cupric selenide (#59), with the lattice vectors of CuTe by LAK → mean density of states in a window of roughly ±0.2 eV centred on E$_F$ 0.617 states/eV per atom
α-Ta2C (P-3m1), +1.2% shear strain between [11-20] and [1-100] by WC → mean density of states in a window of roughly ±0.2 eV centred on E$_F$ 0.246 states/eV per atom
Sr2CaCu (P4mm) by r2SCAN+rVV10 (remark: doubtful) → mean density of states in a window of roughly ±0.2 eV centred on E$_F$ 0.912 states/eV per atom, average Fermi velocity 3.335 10⁵ m/s
NbTaHf$_2$Ge$_2$ (#71), +1.5% [001]/[010] shear strain by DFT-LDA → mean density of states in a window of roughly ±0.2 eV centred on E$_F$ 0.448 states/eV per atom, strain energy per atom 0.955 meV per atom, shearing stress (τ) 1.161 GPa
Hf$_4$AlN$_4$ (#87) by r²SCAN → mean density of states in a window of roughly ±0.2 eV centred on E$_F$ 0.417 states/eV per atom
GaCoRe$_2$ (#216), with the lattice vectors of Mn$_2$CoGa by WC → mean density of states in a window of roughly ±0.2 eV centred on E$_F$ 0.533 states/eV per atom, average Fermi velocity 3.003 10⁵ m/s, spin polarisation in the vicinity of the Fermi level 5.19 %, largest single-site spin moment (m$_{max}$) 1.154 μ_B
L21 InAu$_2$Hf by HISS → mean density of states in a window of roughly ±0.2 eV centred on E$_F$ 0.241 states/eV per atom
In$_3$CuRh$_2$Mg$_3$ (#189) by r²SCAN → mean density of states in a window of roughly ±0.2 eV centred on E$_F$ 0.404 states/eV per atom
InCuAg$_2$ (#123) by r2SCAN+rVV10 → mean density of states in a window of roughly ±0.2 eV centred on E$_F$ 0.274 states/eV per atom, average Fermi velocity 12.23 10⁵ m/s
NbRh2Cu (Fm-3m) by optB86b-vdW → mean density of states in a window of roughly ±0.2 eV centred on E$_F$ 0.295 states/eV per atom, average Fermi velocity 4.397 10⁵ m/s
barium silicide (#191) by TM → mean density of states in a window of roughly ±0.2 eV centred on E$_F$ 0.576 states/eV per atom, average Fermi velocity 5.724 10⁵ m/s
AlZnPtRu (#216) by r²SCAN → mean density of states in a window of roughly ±0.2 eV centred on E$_F$ 0.276 states/eV per atom, average Fermi velocity 8.319 10⁵ m/s, direction-averaged Drude plasma frequency 6.127 eV, orientation-averaged ρλ product 11.21 10⁻¹⁶ Ω m²
IrPdGe (#129) by LDA (VWN) → mean density of states in a window of roughly ±0.2 eV centred on E$_F$ 0.668 states/eV per atom
TiVTa2C4 (P2/m) by HSE → mean density of states in a window of roughly ±0.2 eV centred on E$_F$ 0.308 states/eV per atom
Sb$_4$AlNAs$_4$ (#82), with the lattice vectors of Sb$_4$GaNAs$_4$ by r²SCAN → mean density of states in a window of roughly ±0.2 eV centred on E$_F$ 0.073 states/eV per atom
nickel monoaluminide (#74) by HISS → mean density of states in a window of roughly ±0.2 eV centred on E$_F$ 0.149 states/eV per atom
rutile niobium(IV) oxide by PBEsol+SOC → mean density of states in a window of roughly ±0.2 eV centred on E$_F$ 0.497 states/eV per atom
HfTaPtSe6 (P3m1) by mBEEF → mean density of states in a window of roughly ±0.2 eV centred on E$_F$ 0.275 states/eV per atom
PtCo$_2$Ti (#123) by WC → mean density of states in a window of roughly ±0.2 eV centred on E$_F$ 0.894 states/eV per atom, average Fermi velocity 2.400 10⁵ m/s, spin polarisation in the vicinity of the Fermi level -72.41 %, largest single-site spin moment (m$_{max}$) 1.103 μ_B
CdSn2As2 (R-3m), +3% shear strain between [11-20] and [1-100] by TM → mean density of states in a window of roughly ±0.2 eV centred on E$_F$ 0.290 states/eV per atom
ZnRuCa$_2$O$_6$ (#87), with the lattice vectors of Sr$_2$RuZnO$_6$ by PBEsol+SOC → mean density of states in a window of roughly ±0.2 eV centred on E$_F$ 0.422 states/eV per atom, largest single-site spin moment (m$_{max}$) 1.264 μ_B, max. abs. orbital moment on a single atom 0.048 μ_B
rutile-type iridium(IV) oxide, ε$_{biax}$ = -2.4% in the (110) plane by rev-vdW-DF2 → mean density of states in a window of roughly ±0.2 eV centred on E$_F$ 0.461 states/eV per atom
NbCo$_2$Si$_2$ (#139), ε$_{biax}$ = +2.4% in the (100) plane by SCAN → mean density of states in a window of roughly ±0.2 eV centred on E$_F$ 0.458 states/eV per atom
B2 RuAl (Pm-3m), +4.5% shear strain between [001] and [110] by r²SCAN → mean density of states in a window of roughly ±0.2 eV centred on E$_F$ 0.755 states/eV per atom, average Fermi velocity 5.770 10⁵ m/s, strain energy per atom 11.33 meV per atom, shearing stress (τ) 6.120 GPa
Mg2NiCu (Fm-3m) by vdW-DF2 → mean density of states in a window of roughly ±0.2 eV centred on E$_F$ 0.437 states/eV per atom, average Fermi velocity 7.821 10⁵ m/s
NbTa$_5$Ti$_2$ (#139) by r²SCAN → mean density of states in a window of roughly ±0.2 eV centred on E$_F$ 1.537 states/eV per atom
Y$_4$PSb$_3$ (#65) by GGA-PBEsol → mean density of states in a window of roughly ±0.2 eV centred on E$_F$ 0.152 states/eV per atom
Mg2Sc2Cu3Zn (P-4m2), on the lattice of Mg2Sc2Au3Zn by r²SCAN → mean density of states in a window of roughly ±0.2 eV centred on E$_F$ 0.640 states/eV per atom
GaIn$_2$As$_2$Sb (#156), +0.8% [0001] uniaxial strain by HSE12 → mean density of states in a window of roughly ±0.2 eV centred on E$_F$ 0.029 states/eV per atom
MnFe2Al3 (P4/mmm) by r²SCAN (remark: doubtful: it relaxed to a cell whose proportions differ from the given one's by over 8%) → mean density of states in a window of roughly ±0.2 eV centred on E$_F$ 0.708 states/eV per atom, spin polarisation in the vicinity of the Fermi level -55.87 %, C$_{11}$ 25.19 GPa, C$_{12}$ 225.6 GPa, C$_{13}$ 72.11 GPa, C$_{33}$ 170.3 GPa
Li3Zn (P63/mmc) by r2SCAN+SOC → mean density of states in a window of roughly ±0.2 eV centred on E$_F$ 0.365 states/eV per atom
Sn3InO (Pm-3m), +2% biaxial strain in the (001) plane by HSE → mean density of states in a window of roughly ±0.2 eV centred on E$_F$ 0.372 states/eV per atom, strain energy per atom 5.868 meV per atom, average of the two in-plane principal stresses (tension taken as positive) 2.045 GPa